Compound  Symmetry  Functional  Result
HgGa2Br8  C2/c  r²SCAN+rVV10  mean energy of the filled bromine 4p states measured from the valence band edge -1.51 eV
Rb3Bi2InS6  C2/m  r²SCAN+rVV10  mean energy of the filled indium 5s states measured from the valence band edge -5.64 eV; number of electrons in occupied 5p states per In atom 1.6; number of electrons in occupied 3p states per S atom 4.9; mean energy of the filled sulfur 3p states measured from the valence band edge -1.76 eV
K2SnI4  Cmmm  r²SCAN+rVV10  mean energy of the filled iodine 5p states measured from the valence band edge -1.57 eV
ZnIn2Te2Se2  P1  r²SCAN+rVV10  mean energy of the filled tellurium 5s states measured from the valence band edge -10.76 eV; number of electrons in occupied 5p states per Te atom 4.5; mean energy of the filled tellurium 5p states measured from the valence band edge -2.17 eV; number of electrons in occupied 4p states per Se atom 4.7; mean energy of the filled selenium 4p states measured from the valence band edge -2.63 eV
KBiHgSe3  P2_1/m  r²SCAN+rVV10  mean energy of the filled mercury 5d states measured from the valence band edge -6.38 eV; number of electrons in occupied 4p states per Se atom 4.8; mean energy of the filled selenium 4p states measured from the valence band edge -1.65 eV
K2TeBr2Cl4  I4/m  r²SCAN+rVV10  mean energy of the filled bromine 4p states measured from the valence band edge -1.89 eV; number of electrons in occupied 3p states per Cl atom 5.5; mean energy of the filled chlorine 3p states measured from the valence band edge -2.26 eV
TlAuI2Cl2  C2/c  r²SCAN+rVV10  mean energy of the filled iodine 5p states measured from the valence band edge -1.55 eV; number of electrons in occupied 3p states per Cl atom 5.4; mean energy of the filled chlorine 3p states measured from the valence band edge -2.48 eV
LiTlBaCl4  P2_1/m  r²SCAN+rVV10  mean energy of the filled chlorine 3p states measured from the valence band edge -1.34 eV
CsSrAsCl6  P312  r²SCAN+rVV10  mean energy of the filled chlorine 3p states measured from the valence band edge -1.71 eV
K2HgUI6  R3  r²SCAN+U  mean energy of the filled uranium 5f states measured from the valence band edge -1.19 eV; number of electrons in occupied 5p states per I atom 5.4; mean energy of the filled iodine 5p states measured from the valence band edge -1.71 eV
RbSbS2  P-1  r²SCAN+rVV10  mean energy of the filled sulfur 3p states measured from the valence band edge -1.83 eV
RbLiSnCl4  P2_1/m  r²SCAN+rVV10  mean energy of the filled chlorine 3p states measured from the valence band edge -2.05 eV
CuCrHfS4  P2/m  r2SCAN meta-GGA  mean energy of the filled sulfur 3p states measured from the valence band edge -3.54 eV
CaLaCuTe2Se  Cmcm  r²SCAN+rVV10  mean energy of the filled tellurium 5s states measured from the valence band edge -10.70 eV; number of electrons in occupied 5p states per Te atom 4.8; mean energy of the filled tellurium 5p states measured from the valence band edge -2.28 eV; number of electrons in occupied 4p states per Se atom 4.9; mean energy of the filled selenium 4p states measured from the valence band edge -3.13 eV
CsNa2Sn2Cl7  Imm2  r²SCAN+rVV10  mean energy of the filled chlorine 3p states measured from the valence band edge -3.59 eV
C18H13BrS  P-1  r²SCAN+rVV10  mean energy of the filled bromine 4p states measured from the valence band edge -3.04 eV
CsSmCdSe3  Cmcm  r²SCAN+rVV10  mean energy of the filled selenium 4p states measured from the valence band edge -1.55 eV
SrCuSbTe3  P2_1/m  r²SCAN+rVV10  mean energy of the filled tellurium 5s states measured from the valence band edge -11.41 eV; number of electrons in occupied 5p states per Te atom 4.7; mean energy of the filled tellurium 5p states measured from the valence band edge -2.88 eV
GaVSe3  Pnma  r2SCAN meta-GGA  mean energy of the filled selenium 4p states measured from the valence band edge -2.73 eV
Rb2NaLaBr6  P2_1/c  r²SCAN+rVV10  mean energy of the filled bromine 4p states measured from the valence band edge -0.72 eV
BaSnS3  Pnma  r²SCAN+rVV10  mean energy of the filled sulfur 3p states measured from the valence band edge -1.95 eV
RbTl4Br5  Immm  r²SCAN+rVV10  mean energy of the filled bromine 4p states measured from the valence band edge -1.86 eV
RbYHgCl6  P-31c  r²SCAN+rVV10  mean energy of the filled chlorine 3p states measured from the valence band edge -1.36 eV
In2Te2S  I41md  r²SCAN+rVV10  mean energy of the filled tellurium 5p states measured from the valence band edge -2.27 eV; number of electrons in occupied 3p states per S atom 4.7; mean energy of the filled sulfur 3p states measured from the valence band edge -2.18 eV